DFT results

Within DFT-r2SCAN, the Mn-Ir-Sn compound MnIr3Sn2 (C2/m) is found to have a maximum local magnetic moment of 4.02 Bohr magnetons, a μ_0M_s of 0.00 T, an abs(P(E_F)) of 0.00 % and an E(lowest non-FM order) − E(FM) of -27 meV per magnetic atom.